First-principles data

Formula & System & Method & Remark & Result \\
\hline
the aqueous cleavage of the Si-H bond of Si(OH)-H on an edge of a ten-atom cage cut from silicon and capped with H, as on a (100) face (a cluster model of silicon) by F⁻ with NH4⁺ & 3 further explicit waters, etchant at 1 mol/L, its parts already together, associative path & LC-ωPBE-D3(BJ)/SMD//B3LYP-D4 & this method missed its lab check & Δ‡G at 25 °C (greatest increase from the reactants or any preceding local minimum) 78.5 kJ/mol; base-10 logarithm of the per-bond Eyring rate in s⁻¹ at 25 °C and a pre-associated etchant concentration of 1 mol L⁻¹ -1.0 \\
an O vacancy with added N near the interface of monoclinic HfO2(001) on amorphous SiO2 & 0.5 Å into the monoclinic HfO2 from interface 2 & DFT-HSE06 & one site in one model & total spin magnetic moment (q = -1) 0.00 Bohr magnetons; shortest bond length of the N atom, to Si, charge state -1 1.701 Å; IAO charge on the nitrogen atom (q = -1) -1.04 e \\